Simulation summary

BaSnSiSe4 [P21/m], (100) surface, ending in 2 Se over Si, from the bulk band edges | r2SCAN+rVV10 | VBM depth below vacuum 5.47 eV